compound & system & theory & remark & result \\
\hline
T-phase (P42/nmc) HfO2 (110) film with 6 layers of metal ions and vacuum on both sides & orientation given for a 3.6 × 3.6 × 5.2 Å bulk cell, each surface with 2 NH in place of 2 O per 26 Å² & r2SCAN+rVV10 & not checked against measurements; it may have no barrier to the lower form; only metastable & d_1,2 (cation layers numbered from the surface, mean of both surfaces) 2.510 angstrom; d_2,3 (cation layers numbered from the surface, mean of both surfaces) 2.545 angstrom; d_3,4 (cation layers numbered from the surface, mean of both surfaces) 2.534 angstrom \\
Si & substitutional Zn, charge -1, spin 1/2, about Cs symmetry, nucleus: Si with 4 Si at 2.35 to 2.36 Å, 3.8 Å from the atom with the most spin & DFT-HSE06 & the isotropic part lacks core polarization & ²⁹Si principal hyperfine coupling constant (smallest in magnitude) -9.71 MHz; ²⁹Si hyperfine parameter A2 (principal values ordered by magnitude) -10.1 MHz; largest-magnitude principal component of A(²⁹Si) -23.3 MHz \\
Si-terminated A15 Mo3Si(110) with a flat, clean surface & minimal surface repeat unit & DFT-r2SCAN & - & top interlayer relaxation Δd12 (negative = contraction) -35.3 % \\
clean α-Al2O3(0001) slab & C atom (in C3H8N; bonded to 2 H, N and C) of the adsorbed product of the step Hf(NEtMe)4 → Hf(NEtMe)3* + NEtMe*, θ = 0.73 nm⁻² & HSE06 ΔSCF on r2SCAN+rVV10 geometries & its lab check passed, but had no case like this; the product may have lower forms & carbon 1s ionisation energy referred to the adsorbate-free surface's vacuum level after calibration against a single measured line 289.54 eV \\